Calculated properties

Ga5AlN5P [Cm], neutral nitrogen-site vacancy (site 3 of 5), supercell of 36 atoms by DFT (r2SCAN) => mean outward shift of the defect site's first shell of neighbours -0.044 Å, largest shift of a host atom 0.328 Å